At the rev-vdW-DF2//r2SCAN+rVV10 level, the etch step (*O)TiF3 + HF(g) + H2O(g) → *OH + H2O(g) + TiF4(g) (HF breaking the last Ti-O back bond, with H2O as the proton's relay; once the site has reacted with 2 HF; Ti in place of the reacting Si atom; the site also has a dative bond to *OH) on α-cristobalite SiO$_2$ cut along the (101) plane and hydroxylated to 4.9 Q³ Si–OH groups per nm² (in-plane cell area of 1.63 nm²) (remark: r2SCAN+rVV10 missed its lab check on barriers; a higher saddle may lie on the way; the saddle covers only a later part of the step) shows a forward barrier from the adsorbed state of 0.73 eV.